First-principles data

compound; symmetry; case; functional; remark; result
a-InGaZnO₄ at a low density of 5.24 g/cm³; -; hydroxyl's H at interstitial H (charge +1); HSE06 on r²SCAN geometries; "such values missed their lab check, which had only other elements; a learned potential made the glass; some sites aren't minima in HSE06; some sites include a lasting rearrangement of the glass"; "²H quadrupole coupling e²qQ/h (C_Q), average magnitude over the 6 sites with the H-bearing O bonded to 2 In and 1 Zn 0.264 MHz; ²H quadrupole coupling e²qQ/h (C_Q), average magnitude over the 3 sites with the H-bearing O bonded to 1 In and 1 Ga 0.265 MHz; size of the quadrupole coupling C_Q of ²H (mean over the 3 sites where its O is bonded to 1 In, 1 Ga and 1 Zn) 0.273 MHz; ²H quadrupole coupling e²qQ/h (C_Q), average magnitude over the 3 sites with the H-bearing O bonded to 1 In and 2 Zn 0.289 MHz"
diamond-cubic Ge; Fd-3m; Ta on Ge's site, net spin 1 μB at charge 0 and 2 μB at charge -1; r2SCAN meta-GGA; "from an extrapolated curve; such barriers missed their lab check, and real ones can be far lower"; hole capture barrier Eb (classical, CCD, initial charge state q = -1) 0.11 eV
alpha-calcium fluoride; -; substitutional P on the F site; r2SCAN meta-GGA; -; "Bader charge on P for defect charge state q = +6 4.03 e; Bader charge on P for defect charge state q = +4 2.33 e; Bader charge on P for defect charge state q = +2 0.83 e; Bader charge on P for defect charge state q = +1 0.10 e; Bader charge on P for defect charge state q = 0 -0.58 e; Bader charge on P for defect charge state q = -1 -1.23 e"
α-cristobalite SiO₂(101) with 4.9 single Si-OH groups per nm²; -; "etch step (*CH2)(*O)2SiF + CH3F(g) → (*O)2SiF2 + *CH2(CH3) (CH3F breaking the Si-C back bond; CH2 in place of one of the site's O neighbours), 1.63 nm² surface cell"; transition-state theory on RPBE//r²SCAN+rVV10; r2SCAN+rVV10 missed its lab check on barriers; "log10(rate/s⁻¹) per free site, from the gas at 1 Torr and 25 °C -54.7; log10(rate/s⁻¹) per free site, from the gas at 1 Torr and 250 °C -30.3; log10(rate/s⁻¹) per free site, from the gas at 1 Torr and 600 °C -17.0"
O in hcp Ru at the symmetric tilt grain boundary with boundary plane (112̄1) and rotation axis [11̄00]; -; Γ = 1/0.84 atoms/nm²; r2SCAN meta-GGA; "not checked against measurements; the host has moments that may be an artifact"; ΔE_seg,FS of an interstitial solute from bulk Ru, no solute repositioning after cleavage (negative if bound) -4.22 eV
Mo(PF₃)₆ (g) + 6 (CH₃)₂NNH₂ (g) = Mo (s) + 12 HCN (g) + 6 PH₃ (g) + 18 HF (g); -; -; ωB97M(2) with measured sublimation enthalpies; the same calculation in ωB97M-V missed its lab check; ΔrH(298 K) 23.60 eV
amorphous TiO2 with 4.1 OH per nm²; -; "reaction O-H* + Hf(NMe2)4 → O-Hf(NMe2)3* + HNMe2 (Hf(NMe2)4 = tetrakis(dimethylamido)hafnium) at a full inhibitor layer of butanethiol (bound by BuSH + OH* → C4H9S* + H2O; 2.7 per nm²), less one molecule per cell,, 1.46 nm² cell, gas at 10 Pa"; transition-state theory on HSE06-D3(BJ)//r²SCAN+rVV10; "not checked against measurements; from a constrained structure, not a true saddle; one patch of a glass that a learned potential made; the true top may be higher; with estimated vibrations"; "log10(net TOF / s⁻¹) at 150 °C, without competing reactions 4.1; log10(net TOF / s⁻¹) at 250 °C, without competing reactions 4.1; log10(net TOF / s⁻¹) at 350 °C, without competing reactions 4.0"
β-Si₃N₄(0001) surface with 6.0 NH₂ and 6.0 NH groups per nm²; -; adsorbed product of the step N-H* + Ru(EtCp)2 → N-Ru(EtCp)* + EtCpH, areal coverage of 0.67 per square nanometer; r²SCAN on r²SCAN+rVV10 geometries; the product may have lower forms; adsorption-induced vacuum level shift ΔE_vac (relative to the surface without adsorbate) 0.29 eV
Si(100)-(2×1) passivated with one H per dimer atom (two per dimer); -; "etch step (*Ge)2(*SiH)SiF + HF(g) → (*Ge)2SiF2 + *SiH2 (HF breaking the Si-Si dimer bond; Ge in place of two of the site's Si neighbours), 1.18 nm² surface cell"; transition-state theory on RPBE//r²SCAN+rVV10; r2SCAN+rVV10 missed its lab check on barriers; "log10(rate/s⁻¹) per free site, from the gas at 1 Torr and 25 °C -20.3; log10(rate/s⁻¹) per free site, from the gas at 1 Torr and 250 °C -10.2; log10(rate/s⁻¹) per free site, from the gas at 1 Torr and 600 °C -4.7"
baddeleyite (zirconia); -; substitutional Li on the Zr site, charge -3, atom: Zr with 7 O at 1.95 to 2.34 Å, 3.7 Å from the defect; PBEsol ΔSCF on r²SCAN geometries; such values missed their lab check, which had only other elements; Zr 3d core-level shift relative to the perfect crystal -0.71 eV
zinc-blende AlAs; F-43m; O on As's site next to interstitial H, charge 0, Cs symmetry, local vibrational mode: the highest of 10 found about its light atoms, mainly a stretch of Al-H; PBEsol at r²SCAN's lattice; "further local modes may be missing; rough, as the stretch pulls hard on its neighbours"; ω_harm (64-site cell, 1 k-point) 1594 cm^-1
freestanding (011)-oriented HfO₂ thin film 8 cation layers thick, cut from the ferroelectric orthorhombic Pca2_1 phase; -; polar axis along c, 3 NH₃ adsorbed on each surface per 37 Å² cell; r²SCAN on r²SCAN+rVV10 geometries; "not checked against measurements; some molecules are loosely bound and turn easily; sensitive to the arrangement of H"; E_vac(P+ face) − E_vac(P− face) -1.17 eV
loss of CO from Pd(CO)₄ to give Pd(CO)₃ in the gas phase; -; -; ωB97M-V//ωB97X-D3(BJ); not checked against measurements; bond dissociation energy at 0 K 0.36 eV
second intermediate in the aqueous cleavage of the Si-O bond of Si(OH)F2-OH by F⁻; -; "3 further explicit waters, etchant at 1 mol/L, associative path; at this point: adduct"; ωB97M-V/SMD//B3LYP-D4; -; "Si–O(leaving group) Wiberg bond index 0.57; q_IAO(central Si) 1.94 e; IAO atomic charge on the departing O atom -0.90 e"
gaseous TaCl5(PMe3); -; name: pentachloro(trimethylphosphine)tantalum; binary-encounter-Bethe (BEB) theory on Hartree-Fock orbitals with an ωB97M-V threshold; "not checked against measurements; Hartree-Fock's electronic state may differ from DFT's"; "total electron-impact ionization cross section at 10 eV 0.0489 Å²; total electron-impact ionization cross section at 12 eV 0.434 Å²; total electron-impact ionization cross section at 15 eV 3.10 Å²; total electron-impact ionization cross section at 20 eV 10.3 Å²; total electron-impact ionization cross section at 30 eV 20.4 Å²; total electron-impact ionization cross section at 50 eV 28.6 Å²"
freestanding Hf₀.₅Zr₀.₅O₂ membrane with (101) faces and 5 cation layers, derived from the tetragonal P42/nmc polymorph; -; indices based on a 3.6 × 3.6 × 5.2 Å unit cell, alternating Hf/Zr layers, 2 NH substituted for O per 45 Å² on each side; r²SCAN+rVV10; "not checked against measurements; sensitive to the arrangement of H"; "effective co-ordination number of cation layer 1, counting inwards from the face whose vacuum level is higher 6.2; effective co-ordination number of cation layer 2, counting inwards from the face whose vacuum level is higher 7.0; effective co-ordination number of cation layer 3, counting inwards from the face whose vacuum level is higher 6.9; effective co-ordination number of cation layer 4, counting inwards from the face whose vacuum level is higher 7.0; effective co-ordination number of cation layer 5, counting inwards from the face whose vacuum level is higher 6.2"